DFT results

| compound | system | theory | remark | binding energy offset of the zirconium 3d5/2 photoemission peak from the substrate's own peak [eV] |
|---|---|---|---|---|
| pristine monoclinic ZrO₂(1̄11) | surface Zr atom (bonded to 6 O, and to O of the adsorbate; 0.8 Å below the adsorbate-free surface's top heavy atom; one of 2 alike) beside reacted H2O2 (split into HO2 (on Zr) and H (on O)), adsorption density 0.75 nm⁻² | PBEsol ΔSCF on r²SCAN+rVV10 geometries | its lab check passed, but had no case like this; other products may be lower; less sure for a transition metal in a compound | -0.06 |